Calculated properties

SiF3I on the Si-terminated C49-TiSi2(021) surface (a < c < b) / optB88-vdW//rev-vdW-DF2 (remark: the same calculation in rev-vdW-DF2 missed its lab check on binding energies) / Gibbs free energy change on adsorption (harmonic) at 200 °C and 10 Pa 0.83 eV / Gibbs free energy change on adsorption (harmonic) at 300 °C and 10 Pa 1.07 eV / Gibbs free energy change on adsorption (harmonic) at 400 °C and 10 Pa 1.31 eV
reaction 2 Ni(PF3)4(g) + SiH3N(CH3)2(g) → Ni2Si(s) + 8 PF3(g) + CH3NCH2(g) + 2 H2(g) / ωB97M-V with measured sublimation enthalpies and rev-vdW-DF2's formation energy of the solid (remark: this method missed its lab check) / 298 K reaction enthalpy 1.66 eV
dissociation of adsorbed Ta(CH3)Cl2 into adsorbed TaCl2 and CH3 on the Al-terminated Al3Ta(110) surface / r2SCAN+rVV10//rev-vdW-DF2 (remark: this method puts whole depositions too far uphill) / reaction energy at infinite separation of the adsorbed species 0.34 eV
the gas-phase dissociation WH2Cl4 → WHCl4 + H / ωB97M-V//ωB97X-D3(BJ) (remark: not checked against measurements) / bond dissociation energy at 0 K 1.87 eV
gas-phase dissociation nOctSH⁻ (in loosely held pieces) → CH3CH2CH2CH2CH2CH2CH2CHSH + H⁻, parent molecule: 1-octanethiol / ωB97M-V//ωB97X-D3(BJ) (remark: not checked against measurements; the ion is at best metastable) / dissociation energy D_0 2.69 eV
α-quartz SiO2, nitrogen replacing oxygen adjacent to nitrogen replacing oxygen (N(O)–N(O)), charge -1, spin 1/2, about C1 symmetry, nucleus: Si with 2 N at 1.64 to 1.67 Å and 2 O at 1.65 Å, 1.67 Å from the atom with the most spin / hybrid DFT (HSE06) (remark: HSE06, which gave the structure, may spread the hole too far; the isotropic part lacks core polarization) / A_iso(²⁹Si) 45.6 MHz / anisotropic HF interaction constant b for ²⁹Si (defined by A∥ = a + 2b) 1.20 MHz
amorphous SiO2 with one OH group per six Si atoms (Si36O75H6 model), reaction Si-OH + HF → Si-F + H2O of one molecule with one Si-OH bond, at one 1.61 Å bond picked as typical, with the attacked Si bonded to 4 O, and the leaving O to 1 H and 1 Si at an angle of 119° to the bond, at the transition state / r2SCAN+rVV10 (remark: the glass is a bond-switching model; a higher saddle may lie on the way) / imaginary frequency (rest of the glass fixed) 527 cm⁻¹ / leaving-group distance d(Si–O_lg) at the attacked Si 1.77 Å / Si–F distance (attacked atom to the molecule's F) 1.96 Å / d(F_molecule–H_transferred) 1.24 Å / d(O_leaving–H_transferred) 1.14 Å
chlorinated (-111)-oriented slab of monoclinic HfO2 with 9.2 × 10¹⁴ chlorine atoms per cm², reaction Hf* + 4 Cl* + CH3SH(g) → Hf vacancy + HfCl3(SCH3)(g) + HCl(g) at a top Hf atom (originally bonded to 4 O and 3 Cl), 1.31 nm² supercell / HSE06-D3(BJ)//r2SCAN+rVV10 (remark: r2SCAN+rVV10 missed its lab check on which materials etch; includes the strain of a crowded layer; may include a rearrangement of the surface) / total reaction energy per atom removed 2.53 eV
amorphous In-Ga-Zn oxide (In:Ga:Zn = 1:1:4), O atom (bonded to 2 Ga and 1 Zn; 3.82 Å from the defect) at an O vacancy holding one H (charge -1; as H on metal; the missing O was bonded to 1 In and 3 Zn; nearest metals Ga at 1.5 Å, In at 1.8 Å, Zn at 2.5 Å, Zn at 2.6 Å and Zn at 3.3 Å) / DFT (r2SCAN) (remark: such values missed their lab check; a learned potential made the glass; metals trap two of the electrons, and in HSE06 such forms are almost never as stable as charge +1) / NQCC C_Q for ¹⁷O 5.41 MHz / quadrupolar asymmetry parameter ηQ 0.33
dimerized Ge(100)-(2×1) with one terminal Ge-Br bond per dimer atom, etch step (*Ge)2GeBr2 + HF(g) → (*Ge)GeBr2F + *GeH (HF breaking the Ge-Ge back bond; once the site has reacted with 1 Br2), cell area 1.28 nm² / rev-vdW-DF2//r2SCAN+rVV10 (remark: not checked against measurements; includes the strain of a crowded layer) / ΔE_ads prior to reaction (< 0 when bound) -0.19 eV / reaction energy at the most favourable site found (product relative to separated reactants) 0.49 eV
amorphous indium gallium zinc oxide with an atomic ratio of In:Ga:Zn = 4:1:1, O atom (bonded to 3 In and 1 Zn at 2.14 to 2.19 Å) (the higher in coupling of 2 such), pristine, quenched model 2 / HSE06 on r2SCAN geometries (remark: such values missed their lab check; a learned potential made the glass) / NQCC C_Q for ¹⁷O 3.51 MHz
Al2O3 (#167), α-Al2O3 structure type, compressed along [10-10] under uniaxial stress conditions / DFT (r2SCAN) (remark: not checked against measurements; in r2SCAN an instability sets in before the peak) / ideal strength to Young's modulus ratio 0.459
a single Mo adatom on two layers of pseudomorphic Rh on Ru(0001) / RPBE (remark: not checked against measurements; the added element's arrangement is assumed) / ΔE_hop, easy direction 0.495 eV
wurtzite AlN carrying Mg on the cation sublattice at 8.33% site occupancy and O on the anion sublattice at 8.33% site occupancy, zero external stress, random alloy modelled by one Al44Mg4N44O4 SQS / r2SCAN+rVV10 / mass per unit volume 3.240 g/cm3 / effective frequency of polar phonons polarized perpendicular to c 662 cm⁻¹ / effective frequency of polar phonons polarised along c 593 cm⁻¹
the aqueous oxidation of the Si-Si bond of SiH(OH)-SiH2 in the ring SiH(OH)(SiH2)3 (a cluster model of amorphous silicon) by peracetic acid, 3 further explicit waters, etchant at 1 mol/L, multistep oxidation / ωB97M-V/SMD//B3LYP-D4 (remark: this method missed its lab check) / free energy of the pre-reaction complex with respect to the isolated reactants at 25 °C 18.8 kJ/mol / ΔG(INT) vs. separated reactants (adduct, 25 °C) 61.0 kJ/mol / relative free energy ΔG of transition state 2 (Si–O formation with rupture of Si–Si and O–O) at 25 °C with the separated reactants taken as zero 72.1 kJ/mol / Gibbs free energy of the product complex relative to the separated reactants at 25 °C -538.0 kJ/mol
[CrO3(OH)]⁻ + H2O2 = [CrO2(O2)(OH)]⁻ + H2O (aqueous), ligand, in any protonation state: peroxide / ωB97M-V/C-PCM//B3LYP-D4 with no outer waters (remark: not checked against measurements, and ωB97M-V/SMD's mean absolute error on binding constants is 8.1 log units) / logarithmic equilibrium constant log K at 25 °C 2.9
Mg at the Σ17 (530)[001] symmetrical tilt grain boundary in body-centred cubic Mo, solute at its minimum-energy site, area per solute 0.87 nm² / DFT (r2SCAN) / shortest Mg-Mo distance from the solute 2.73 Å / Bader partial charge of the Mg impurity atom 1.56 e / Voronoi cell volume of the Mg solute 17.3 Å³
reaction H3PO4 + SiCl(OSiH3)3 → SiCl(OSiH3)2(OP(O)(OH)2) + SiH3(OH) in aqueous solution, 1 molar in pure water, molecules treated as undissociated, explicit solvent omitted / LC-ωPBE-D3(BJ)/SMD//B3LYP-D4 (remark: checked against only a few measurements) / reaction Gibbs energy ΔrG at 25 °C 18.7 kJ/mol
amorphous indium gallium zinc oxide with an atomic ratio of In:Ga:Zn = 1:2:1, In atom (neighbours O at 2.07, 2.09, 2.11, 2.15 and 2.34 Å; nearest metal Ga at 3.10 Å; 6.45 Å from the defect) at an O vacancy holding one H (charge 0; as H on metal; the missing O was bonded to 1 In and 2 Ga; nearest metals Ga at 1.9 Å, Ga at 1.9 Å, Zn at 3.0 Å, Ga at 3.1 Å and Ga at 3.2 Å) / HSE06 on r2SCAN geometries (remark: a learned potential made the glass; this form is never the stable one in HSE06) / local s spin magnetization inside the PAW sphere 0.008 electrons / p spin population ρp inside the atom's PAW sphere 0.008 electrons / d-orbital spin population in the atom's PAW sphere 0.007 electrons
Si, palladium on a lattice site adjacent to an interstitial hydrogen atom (Pd(Si)–H(i)), charge 0, spin 1/2, about C1 symmetry, nucleus: Si with 1 H at 1.70 Å, 3 Si at 2.32 to 2.37 Å and 1 Pd at 2.44 Å, 4.04 Å from the atom with the most spin / hybrid DFT (HSE06) / atomic spin population (Voronoi partitioning) 0.083 electrons / integrated s spin density inside the atomic PAW sphere 0.003 electrons / p contribution to the site's PAW-sphere spin magnetisation 0.033 electrons / d-orbital spin population in the atom's PAW sphere 0.002 electrons
amorphous phase of InGaZnO4 (270 K/ps quench), O atom (bonded to 1 In, 1 Ga and 1 Zn; 2.80 Å from the defect) at interstitial H (charge -1; as H on metal; nearest metals Zn at 1.7 Å, In at 1.9 Å, Ga at 2.9 Å, In at 3.1 Å and Ga at 3.5 Å) / DFT (r2SCAN) (remark: such values missed their lab check; a learned potential made the glass; usually not the lowest form at this charge; includes a lasting rearrangement of the glass) / NQCC C_Q for ¹⁷O 3.69 MHz / quadrupolar asymmetry parameter ηQ 0.39
reaction Ir(hfac)(CO)2* + O* → Ir(CF3C(O)CC(CF3)O)(CO)2* + OH* on Ir(111), hfac: hexafluoroacetylacetonate / rev-vdW-DF2 / breaking C-H bond distance at the TS 1.52 Å / forming H-O bond distance at the TS 1.17 Å / imaginary frequency of the transition state (magnitude, rigid slab) 1217 cm⁻¹ / total net Bader charge of the adsorbed species in the TS geometry -1.24 e / zero-point energy contribution to the forward activation barrier -0.17 eV
Al on Ga's site with added F near the interface of amorphous SiO2 on amorphous InGaZnO4 (model 2), in the amorphous InGaZnO4, 4.1 Å away from interface 1 / hybrid DFT (HSE06) (remark: one site in one model; includes a wider rearrangement of the stack; not checked against measurements) / passivation energy with respect to molecular F2 for EF at midgap of amorphous InGaZnO4 (exothermic < 0) -1.40 eV / passivation reaction energy at the midgap Fermi level of amorphous InGaZnO4, HF consumed and 1/2 H2 formed (negative if exothermic) 1.50 eV
the aqueous cleavage of the Al-O bond of Al(OH)2(H2O)-OSi(OH)3 (a cluster model of a silicate of Al) by acid hydrolysis with H3O⁺, 3 further explicit waters, etchant at 1 mol/L, hydrolysis / ωB97M-V/SMD//B3LYP-D4 (remark: this method missed its lab check; the change with temperature is unreliable; the metal has fewer neighbors than in many solids, so may react far more easily than its film; the metal may hold too few waters; ωB97M-V's barriers on metals are below measured ones; forms with a further bridge, which can be much lower, were left out) / maximum Gibbs energy rise from the reactants or any minimum to a later transition state at 80 °C 39.3 kJ/mol / common logarithm of the transition-state theory (TST) rate per bond per second in 1 molar etchant at 80 °C 7.1 / maximum Gibbs energy rise from the reactants or any minimum to a later transition state at 160 °C 50.9 kJ/mol / common logarithm of the transition-state theory (TST) rate per bond per second in 1 molar etchant at 160 °C 6.8